Computed values

r2SCAN run on LaSi3N5 [P212121, No. 19] finished: electron-polaron mass m_pol = 7.9 m_0
r2SCAN run on L12 NbRu3 [Pm-3m], neutral Nb vacancy, Nb-rich (remark: ends as Ru on Nb's site, 4.7 Å from a vacancy of Ru) finished: total magnetic moment change ΔM = 0.0 Bohr magnetons